First-principles data

HSE03 run on MgScTiCSn in Pmmm, +1.5% uniaxial strain along [010] finished: atomic volume = 16.9 Å^3/atom
r2SCAN meta-GGA run on NiAs-type scandium monotelluride, ε_biax = +2% in the (11-20) plane, all other strains zero (remark: without LO-TO splitting) finished: highest phonon wavenumber at q = 0 (without LO–TO splitting) = 194 1/cm
PET-OMat-S (machine-learned potential) run on SrNi2Si in Pmmn finished: lowest q = 0 optical phonon frequency ν_opt (minus sign if imaginary) = 58.94 1/cm
MACE-MPA-0 (machine-learned potential) run on Rh4AgLi in Pmmm, strained +2.4% in shear between [010] and [001] finished: lowest q = 0 optical phonon frequency ν_opt (minus sign if imaginary) = 63.68 1/cm
HSE06 hybrid DFT run on Sr2CaInO in P4/mmm finished: incompressibility = 43 GPa
HSE06 hybrid DFT run on SrNiLiGa in R3m finished: lowest q = 0 optical phonon frequency ν_opt (minus sign if imaginary) = 74.13 1/cm
HSE06 hybrid DFT run on ordered Mg0.75Zn0.25O in P3m1 finished: calculated VBM–CBM gap = 3.74 eV
r2SCAN meta-GGA run on wurtzite magnesium telluride, +3% (0001) biaxial strain finished: perpendicular strain ε⊥ along the (0001) normal = -2.441 %
rVV10 run on yttrium(III) sulfide in P-3m1 finished: lowest q = 0 optical phonon frequency ν_opt (minus sign if imaginary) = 87.79 1/cm
rev-vdW-DF2 run on LiSi2P3 in Imm2 finished: lowest q = 0 optical phonon frequency ν_opt (minus sign if imaginary) = 94.60 1/cm
DFT (PBEsol) run on ordered YAl0.5Ga0.5WO6 in P-3 finished: atomic volume = 11.2 Å^3/atom
LAK run on KRb2CuO2 in I4/mmm finished: calculated VBM–CBM gap = 1.40 eV